{"compound": "Ni8Sb (0 0 1) surface", "space_group": "I4/mmm, No. 139", "system": "film thickness 3.6 Å", "method": "r2SCAN", "work function [eV]": 4.73}
{"compound": "La2Rh2Au (1 0 0) surface", "space_group": "P4/mbm, No. 127", "system": "film thickness 11.1 Å", "method": "r2SCAN", "work function [eV]": 2.85}